Calculated properties

formula & symmetry & system & functional & result \\
\hline
monoclinic Sc$_8$AgAu$_3$Hg$_2$Al$_2$ & Cm, No. 8 & - & DFT (r2SCAN) & electronic DOS in a window of about ±0.4 eV centered on the Fermi energy 0.706 states/eV per atom; energy of mixing ΔE$_{mix}$ (reference states: Sc$_4$Ag$_2$HgAl and Sc$_4$Au$_2$HgAl, both in space group R-3m) -1.751 meV/atom \\
orthorhombic ScZnGaAl & Pmmm, No. 47 & neutral antisite scandium on the aluminum sublattice, supercell size: 32 atoms & hybrid DFT (HSE06) & electronic DOS in a window of about ±0.4 eV centered on the Fermi energy 0.290 states/eV per atom \\
L12 NbRh$_3$ & - & - & vdW-DF-cx & electronic DOS in a window of about ±0.4 eV centered on the Fermi energy 0.616 states/eV per atom \\
cubic MgHfNiZn & F-43m, No. 216 & indium on the magnesium site, 1-in-8 replacement & r2SCAN+SOC & electronic DOS in a window of about ±0.4 eV centered on the Fermi energy 0.446 states/eV per atom \\
tetragonal HfZrNi$_2$Ge$_4$ & P4mm, No. 99 & tungsten on the zirconium site, 1-in-4 replacement & optB88-vdW & electronic DOS in a window of about ±0.4 eV centered on the Fermi energy 0.621 states/eV per atom \\
hexagonal CoWP$_2$ & P6$_3$/mmc, No. 194 & - & DFT (r2SCAN) & electronic DOS in a window of about ±0.4 eV centered on the Fermi energy 0.388 states/eV per atom \\
rhombohedral La$_4$In$_3$ & R-3, No. 148 & - & DFT (LDA) & electronic DOS in a window of about ±0.4 eV centered on the Fermi energy 1.025 states/eV per atom \\
MgGa3 & I4/mmm & Li substituting for Ga (site 1 of 2), 16.7% Li & r2SCAN-L & electronic DOS in a window of about ±0.4 eV centered on the Fermi energy 0.355 states/eV per atom \\